Simulation summary

| Crystal | Space group | Theory | Lowest zone-center optical phonon frequency (negative if imaginary) [cm-1] |
|---|---|---|---|
| AlNi4 | I4/m | DFT-PBEsol | 191.8 |